[r2SCAN] a-InZnO (In:Zn = 1:3), O atom (bonded to 1 In and 3 Zn; 3.14 Å from the defect) at interstitial H (charge -1; as a hydroxyl; nearest metals Zn at 2.5 Å, Zn at 2.6 Å, Zn at 2.7 Å, Zn at 2.7 Å and Zn at 2.8 Å) (remark: such values missed their lab check; a learned potential made the glass; it may ionize in a larger cell; metals trap two of the electrons, and in HSE06 such forms are almost never as stable as charge +1; includes a lasting rearrangement of the glass): quadrupole coupling C_Q of ¹⁷O = 2.26 MHz, field-gradient asymmetry η = 0.81
[r2SCAN] a-GaZnO (Ga:Zn = 1:2), Ga atom (with a share of the trapped electrons; neighbours O at 1.92, 1.92 and 1.98 Å; nearest metal Zn at 2.62 Å; 3.78 Å from the defect) at an O vacancy holding one H (charge -1; as H on metal; the missing O was bonded to 4 Zn; nearest metals Zn at 1.7 Å, Zn at 2.0 Å, Zn at 2.3 Å, Zn at 2.7 Å and Zn at 3.3 Å) (remark: not checked against measurements; a learned potential made the glass; it may ionize in a larger cell; metals trap two of the electrons, and in HSE06 such forms are almost never as stable as charge +1; includes a lasting rearrangement of the glass; without the cell's charged background, about 0.2 eV higher per unit of positive charge; with the core hole its sign may differ): initial-state Ga 1s binding-energy shift (relative to its element's mean in the defect-free film) = -0.46 eV, initial-state Ga 1s binding-energy shift (relative to the same atom without the defect) = -0.67 eV
[RPBE on r2SCAN geometries] ScAl (Pm-3m, cubic), Cu_{Sc} defect (remark: not checked against measurements; may not be converged with the cell's size): solution energy (against bulk Cu and bulk Sc) = 0.68 eV
[r2SCAN ΔSCF] amorphous In-Ga-Zn oxide (In:Ga:Zn = 1:1:2), Ga atom (with a share of the trapped electrons; neighbours O at 1.87, 1.91 and 1.94 Å; nearest metal Zn at 2.46 Å; 1.51 Å from the defect) at an O vacancy with one H 2.1 Å away (charge -1; as H on metal; the missing O was bonded to 1 Ga and 3 Zn; the metals nearest to the vacant site are Ga at 1.5 Å, Zn at 1.7 Å, Zn at 1.8 Å, Zn at 2.0 Å and Zn at 3.3 Å) (remark: not checked against measurements; a learned potential made the glass; it may ionize in a larger cell; metals trap two of the electrons, and in HSE06 such forms are almost never as stable as charge +1; without the cell's charged background, about 0.2 eV higher per unit of positive charge): core-level Ga 2p binding-energy shift (relative to its element's mean in the defect-free film) = -0.67 eV
[r2SCAN] divanadium nitride (V2N) (P-31m, trigonal), vacancy-mediated Cr diffusion, substituting for V, as a complex with a vacant V site (remark: not checked against measurements; activation energies built on it missed their lab check): migration barrier (within the (001) plane) = 2.42 eV, upper bound on the migration barrier (in all three dimensions) = 2.66 eV, top of the highest hop in which the guest moves (above the lowest guest-vacancy pair) = 2.29 eV
[HSE06//r2SCAN+rVV10] (000-1) face of 4H-SiC with one H on each top C atom, after adsorbing 6.1 HF units per nm², cell area 0.98 nm² (remark: a rebuilt layer, which a real surface needn't reach; on the hexagonally stacked one of this polytype's two terraces; r2SCAN+rVV10 missed its lab check on level shifts): shift of the vacuum level from the unmodified surface (against the potential deep in the slab) = 1.53 eV
[rev-vdW-DF2] parallel bilayer of Sb2Te3 in AbCaB BcAbC stacking, stacking listed bottom to top, anions in uppercase (remark: not checked against measurements; sensitive to the choice of valence shells): energy relative to AbCaB CaBcA stacking = 170.45 meV per unit cell, interlayer spacing between the facing atomic planes = 3.825 Å
[r2SCAN-D4/SMD//B3LYP-D4] Ge–Si bond cleavage in GeH2(SiH3)-SiH3 (a cluster model of SiGe) by HF in aqueous solution, adduct-free direct pathway, 1 M etchant, 2 added explicit waters (remark: this method missed its lab check; ωB97M-V's barriers for Ge and SiGe are far above those from measured etch rates): Gibbs energy barrier at 25 °C (largest rise from the reactants or any minimum reached first) = 181.9 kJ/mol, log10 of the Eyring rate per bond in s⁻¹ (25 °C, 1 mol/L of etchant) = -19.1